DFT results

1. Cs<sub>3</sub>Cu<sub>6</sub>O<sub>8</sub> (P2/m, no. 10): r²SCAN theoretical minimum direct band gap 0.58 eV
2. NaNi<sub>4</sub>O<sub>4</sub>F (I4/mmm, no. 139): HSE theoretical minimum direct band gap 4.60 eV
3. MgMnO3 (R-3): r²SCAN+U theoretical minimum direct band gap 2.69 eV
4. Rb<sub>2</sub>TiVF<sub>6</sub> (C2/m, no. 12): HSE theoretical minimum direct band gap 2.37 eV, volumetric mass density 3.57 g/cm3
5. Cs<sub>2</sub>KSb (Fm-3m, no. 225): HSE theoretical minimum direct band gap 1.44 eV
6. Ti(SeO<sub>3</sub>)<sub>2</sub> (P2<sub>1</sub>, no. 4): HSE theoretical minimum direct band gap 4.24 eV
7. K<sub>4</sub>MnSCl<sub>4</sub> (P3m1, no. 156): r²SCAN+rVV10 theoretical minimum direct band gap 2.87 eV
8. LiScSiO4 (Pnma): HSE theoretical minimum direct band gap 6.65 eV
9. SrAlGeH (P3m1): HSE theoretical minimum direct band gap 1.80 eV, volumetric mass density 4.03 g/cm3, energy above the convex hull of competing phases -61 meV per atom
10. NaClF6 (C2/m): PBE0 theoretical minimum direct band gap 5.56 eV, volumetric mass density 2.27 g/cm3, energy above the convex hull of competing phases 108 meV per atom
11. ThU<sub>2</sub>O<sub>6</sub> (Immm, no. 71): r²SCAN theoretical minimum direct band gap 0.74 eV
12. Cu4SiS4 (I-42m): HSE theoretical minimum direct band gap 2.39 eV, volumetric mass density 4.33 g/cm3
13. TlCdF<sub>3</sub> (Pnma, no. 62): HSE theoretical minimum direct band gap 3.94 eV
14. RbInTe3 (P21/c): HSE theoretical minimum direct band gap 1.79 eV
15. Mg2PdO4 (Imma): HSE theoretical minimum direct band gap 2.53 eV
16. KBaSb (P6<sub>3</sub>/mmc, no. 194): HSE theoretical minimum direct band gap 1.05 eV